Calculated properties

[r²SCAN] MgScIrGe (space group F-43m): lowest optical phonon at the zone centre (negative if imaginary) = 118.6 cm⁻¹, mean lattice thermal conductivity at 300 K = 3.030 W/(m K), mean lattice thermal conductivity at 300 K with a single isotope of each element = 3.058 W/(m K)
[PBEsol] Mo7Ir (space group Pm-3, no. 200): lowest optical phonon at the zone centre (negative if imaginary) = 115.2 cm⁻¹, electron-phonon coupling constant λ = 0.747, electrons' mean free path at 300 K = 3.382 nm